interstitial Cs in a-SiCN:H with 39 at.% H (Fermi level in the centre of the gap) was studied in r2SCAN meta-GGA (remark: not checked against measurements; the glass is a bond-switching model), where its equilibrium charge state equals 1 e.

Within r2SCAN meta-GGA, Na interstitial in a-SrTiO3 (Fermi level in the centre of the gap) (remark: not checked against measurements; a learned potential made the glass) is found to have an equilibrium charge state of 1 e.

Within r2SCAN+rVV10 on r2SCAN geometries, an extra Li atom in amorphous SiO2 of ordinary density, built by bond switching (Fermi level at mid-gap) (remark: not checked against measurements; the glass is a bond-switching model) is found to have an equilibrium charge state of 1 e.

Within HSE06 on r2SCAN geometries, copper interstitial at the 30° Shockley partial in Si (space group Fd-3m, cubic) (Burgers vector 1/6⟨112⟩, line along ⟨110⟩, glide plane (111), core structure: glide set, with its core atoms paired along the line, one defect per 15.4 Å of line) (remark: not checked against measurements) is found to have a most stable charge state at the dislocation core with the Fermi level at mid-gap of 1 e, a thermodynamically stable defect charge state in bulk, midgap Fermi level of 1 e, a charge transition level ε(+1/-1) at the dislocation core, relative to the bulk VBM of 0.94 eV and a bulk defect level (+1/0) above E_v of 1.05 eV.

Na interstitial in a-ZrO2 (Fermi level in the centre of the gap) was studied in DD-PBE0 on r2SCAN geometries (remark: not checked against measurements; a learned potential made the glass), where its equilibrium charge state equals 1 e.

Within HSE06 on r2SCAN geometries, an extra Tl atom in amorphous SiO2 (Fermi level at mid-gap) (remark: not checked against measurements; a learned potential made the glass) is found to have an equilibrium charge state of 1 e.

an extra Na atom in hydrogenated amorphous silicon carbide (SiC:H) with 42% H (Fermi level in the centre of the gap) was studied in PBEsol on r2SCAN geometries (remark: not checked against measurements; the glass is a bond-switching model), where its equilibrium charge state equals 1 e.

Mo substituting for Si at the 90° Si-core basal Shockley partial in SiC (space group P63mc, hexagonal) (4H polytype, Burgers vector 1/3⟨1-100⟩, line along ⟨11-20⟩, glide plane (0001), core structure: glide set, with the double-period reconstruction, one defect per 12.3 Å of line) was studied in HSE06 on r2SCAN geometries (remark: not checked against measurements), where its most stable charge state at the dislocation core with the Fermi level at mid-gap equals 0.00 e, its thermodynamically stable defect charge state in bulk, midgap Fermi level equals 0.00 e, its charge transition level ε(+1/0) at the dislocation core, relative to the bulk VBM equals 1.30 eV, its charge transition level ε(0/-1) at the dislocation core, relative to the bulk VBM equals 2.62 eV, its bulk defect level (+2/+1) above E_v equals 0.54 eV and its bulk defect level (+1/0) above E_v equals 1.19 eV.

Within HSE06 on r2SCAN geometries, nickel interstitial at the As-core 90-degree Shockley partial in GaAs (space group F-43m, cubic) (Burgers vector 1/6⟨112⟩, line along ⟨110⟩, glide plane (111), core structure: glide set, with the double-period reconstruction, one defect per 16.0 Å of line) (remark: not checked against measurements) is found to have a most stable charge state at the dislocation core with the Fermi level at mid-gap of -1 e, a thermodynamically stable defect charge state in bulk, midgap Fermi level of 0.00 e and a bulk defect level (+1/0) above E_v of 0.60 eV.

N substituting for C at the 30° Shockley partial in C (space group Fd-3m, cubic) (Burgers vector 1/6⟨112⟩, line along ⟨110⟩, glide plane (111), core structure: glide set, with its core atoms paired along the line, one defect per 10.1 Å of line) was studied in HSE06 on r2SCAN geometries (remark: not checked against measurements), where its most stable charge state at the dislocation core with the Fermi level at mid-gap equals 0.00 e, its thermodynamically stable defect charge state in bulk, midgap Fermi level equals 1 e, its charge transition level ε(+1/0) at the dislocation core, relative to the bulk VBM equals 1.04 eV, its charge transition level ε(0/-1) at the dislocation core, relative to the bulk VBM equals 3.41 eV, its bulk defect level (+1/0) above E_v equals 3.43 eV and its bulk defect level (0/-1) above E_v equals 4.57 eV.

Within DD-PBE0 on r2SCAN geometries, Cu interstitial in a-As2Se3 (Fermi level in the centre of the gap) (remark: the same calculation in r2SCAN missed its lab check; a learned potential made the glass; no lower charge was tried; the guest binds to a flaw of the glass in some cells) is found to have an equilibrium charge state of -1 e.

Na interstitial in a-Si4O5N2 (Fermi level in the centre of the gap) was studied in r2SCAN+rVV10 on r2SCAN geometries (remark: not checked against measurements; a learned potential made the glass), where its equilibrium charge state equals 1 e.

Within r2SCAN+rVV10 on r2SCAN geometries, an extra Cu atom in amorphous Na2Si2O5 (Fermi level at mid-gap) (remark: not checked against measurements; a learned potential made the glass) is found to have an equilibrium charge state of 1 e.

Within PBEsol on r2SCAN geometries, Cu interstitial in a-TiO2 (Fermi level in the centre of the gap) (remark: not checked against measurements; a learned potential made the glass) is found to have an equilibrium charge state of 2 e.

Mg interstitial in a-MgSiO3 (Fermi level in the centre of the gap) was studied in r2SCAN+rVV10 on r2SCAN geometries (remark: not checked against measurements; a learned potential made the glass), where its equilibrium charge state equals 2 e.

La interstitial in a-AlN (Fermi level in the centre of the gap) was studied in r2SCAN meta-GGA (remark: not checked against measurements; a learned potential made the glass), where its equilibrium charge state equals 1 e.